Task: estimate the ωB97M-V//ωB97X-D3(BJ) result for the gas-phase dissociation Fe(CO)4(NMe3)⁻ (in loosely held pieces) → Fe(CO)3(NMe3)⁻ + CO (remark: not checked against measurements; the double hybrid and the other functionals disagree; spin-contaminated).
Answer: dissociation energy D_0 1.49 eV

Task: estimate the r2SCAN + T-matrix and Boltzmann transport result for Sc on Al's site in α-Al2O3 in R-3c (charge -1, 1 unpaired electron, no free-carrier scattering, 1e20 defects/cm³) (remark: this method missed its lab check on dopants that give free carriers; the defect's scattering is probably a little low; leaves out scattering by the defect's spin or reorientation).
Answer: mean phonon-defect scattering rate τ⁻¹ at 2 THz from the force-constant perturbation VK alone 0.29 ns⁻¹, mean phonon-defect scattering rate τ⁻¹ at 3 THz from the force-constant perturbation VK alone 1.4 ns⁻¹, mean phonon-defect scattering rate τ⁻¹ at 4 THz from the force-constant perturbation VK alone 4.4 ns⁻¹, mean phonon-defect scattering rate τ⁻¹ at 6 THz from the force-constant perturbation VK alone 45 ns⁻¹, mean phonon-defect scattering rate τ⁻¹ at 8 THz from the force-constant perturbation VK alone 100 ns⁻¹ and mean phonon-defect scattering rate τ⁻¹ at 12 THz from the force-constant perturbation VK alone 130 ns⁻¹

Task: estimate the G0W0@ωB97X-D3(BJ)//ωB97X-D3(BJ) result for gaseous InF3(NCMe) (name: (acetonitrile)trifluoroindium) (remark: not checked against measurements).
Answer: EB of occupied level 8 (numbered from the HOMO, degenerate levels grouped) 19.3 eV, EB of occupied level 9 (numbered from the HOMO, degenerate levels grouped) 25.3 eV, EB of occupied level 10 (numbered from the HOMO, degenerate levels grouped) 26.8 eV, EB of occupied level 11 (numbered from the HOMO, degenerate levels grouped) 31.0 eV and EB of occupied level 12 (numbered from the HOMO, degenerate levels grouped) 34.4 eV

Q: What does r2SCAN give for Pd migration by the interstitial mechanism in cubic Y2O3 in Ia-3 (path: the lowest for long-range travel, charge 0) (remark: a rival form or path lies close; not checked against measurements)?
A: The Em(ΔV/V0 = -1.5%, hydrostatic strain) is 0.367 eV, the Em(ΔV/V0 = +1.5%, hydrostatic strain) is 0.473 eV, the migration energy at -2% biaxial strain in the (001) plane for the most favorable orientation is 0.315 eV, the migration energy at -1% strain under uniaxial stress along [110], most favorable orientation is 0.428 eV and the migration energy at +1% strain under uniaxial stress along [110], most favorable orientation is 0.467 eV.

Q: What does HSE06 give for the S-decorated V_O near the interface between the (001) face of monoclinic HfO2 and amorphous SiO2 (within monoclinic HfO2, 0.2 Å away from interface no. 1) (remark: one site in one model; shallow levels aren't counted; the defect moves or rebonds away from this site; includes a wider rearrangement of the stack)?
A: The stable charge state with the Fermi level at the VBM of monoclinic HfO2 is 2 e and the stable charge with the Fermi level at the CBM of monoclinic HfO2 is 0.00 e.

Q: What does RPBE//rev-vdW-DF2 give for the reaction Si2H6* → 2 SiH3* on Si-terminated Mo3Si(110) precovered with 5.9 I per nm² (supercell area of 1.35 nm²) (remark: not checked against measurements; it may split as it lands; an adsorbed state may be short-lived)?
A: The reaction energy for separately adsorbed reactants and products is 1.67 eV.

Q: What does optB88-vdW//rev-vdW-DF2 give for AlClF2(ads) → AlClF(ads) + F(ads) on Al-terminated D023-ZrAl3(110) (remark: this method puts whole depositions too far uphill)?
A: The reaction energy for separately adsorbed reactants and products is 0.30 eV.

Task: estimate the r2SCAN+rVV10 result for the reaction Se-Se + HF → Se-F + H-Se of one molecule with one Se-Se bond in As2Se3 in the amorphous state (at one 2.35 Å bond picked for a low transition state, for a low product and as typical, with the attacked Se bonded to 1 Se and 1 As, and the leaving Se to 1 Se and 1 As at an angle of 101° to the bond, with the molecule beside it, before it reacts) (remark: a learned potential made the glass).
Answer: distance between the attacked and leaving Se atoms 2.39 Å, separation between the Se under attack and the incoming molecule's F 3.99 Å, separation of the migrating hydrogen from the molecule-derived fluorine 0.95 Å and distance between the leaving-group selenium and the transferring hydrogen 2.23 Å

Q: What does r2SCAN with HSE06 band edges give for B incorporated on the Sc sublattice in ScAl7N8 (scandium aluminum nitride) in Cm (ordered phase of the alloy)?
A: The most positive stable charge state is 1 e and the lowest stable charge state is 0.00 e.

Q: What does ωB97M-V//r2SCAN+rVV10 give for the reaction O-ZnCl* + H2O → O-Zn(OH)* + HCl (co-reactant's ligand exchange; following O-H* + ZnCl2 → O-ZnCl* + HCl; the grafted Zn is bonded to one O and one OH of the surface) on hydroxylated bixbyite In2O3(111) (3.4 bridging OH nm⁻²) (1.78 nm² supercell) (remark: r2SCAN+rVV10 missed its lab check on barriers; a lower path may exist; no saddle was found)?
A: The activation energy from the adsorbed state is 2.51 eV.

Task: estimate the r2SCAN+rVV10 result for Hf(NMe2)4 adsorbed on β-Si3N4(0001) with 6.0 Si-H and 6.0 NH per nm² (non-dissociative adsorption, θ = 0.67 nm⁻²).
Answer: net atoms-in-molecules (Bader) charge on the adsorbate 0.02 e and ΔE_vac on adsorption 0.02 eV

Q: What does r2SCAN give for W diffusion in Ru (bulk) (remark: this method missed its lab check)?
A: The Em of the substitutional W–Ru vacancy pair is 2.46 eV.

Q: What does r2SCAN+rVV10 give for the reaction O-Si(SiCl3)Cl2* + H2O → O-SiCl2(OH)* + SiHCl3 (co-reactant's ligand exchange; following O-H* + Si2Cl6 → O-Si(SiCl3)Cl2* + HCl; the grafted Si is bonded to one O of the surface; SiCl3 = trichlorosilyl) on α-cristobalite SiO2(101) slab with 4.9 single Si–OH groups per square nanometer of surface (cell area 1.63 nm²) (remark: other bonds change too)?
A: The length of the newly formed Si–O bond in the product is 1.62 Å.

Q: What does r2SCAN give for a Zn atom (bonded to 4 O at 1.91 to 2.01 Å) in a-InZnO (In:Zn = 5:1) (no defects, quench #5) (remark: such values missed their lab check; a learned potential made the glass)?
A: The ⁶⁷Zn C_Q is -20.2 MHz and the η (EFG) is 0.68.

Task: estimate the DD-RSH-CAM result for Pd incorporated on the Al sublattice in In3AlAs4 (indium aluminum arsenide) in P-43m (ordered phase of the alloy).
Answer: distance between Pd and its nearest neighbor As in the +1 charge state 2.41 Å, distance of the Pd atom from the lattice site, charge +1 0.25 Å, distance between Pd and its nearest neighbor As in the 0 charge state 2.42 Å, distance of the Pd atom from the lattice site, charge 0 0.28 Å, distance between Pd and its nearest neighbor As in the -1 charge state 2.46 Å and distance of the Pd atom from the lattice site, charge -1 0.17 Å

Q: What does HSE06 on r2SCAN geometries give for an O atom (bonded to 2 In and 1 Zn; 3.47 Å from the defect) at an O vacancy holding one H (charge -1; as H on metal; the missing O was bonded to 3 In; nearest metals In at 2.1 Å, In at 2.6 Å, In at 2.6 Å, Ga at 2.6 Å and Ga at 3.1 Å) in amorphous In-Ga-Zn oxide (In:Ga:Zn = 2:1:3) (remark: such values missed their lab check; a learned potential made the glass; the structure isn't a minimum in HSE06; it may ionize in a larger cell; metals trap two of the electrons, and in HSE06 such forms are almost never as stable as charge +1)?
A: The ¹⁷O QCC (C_Q) is 5.56 MHz.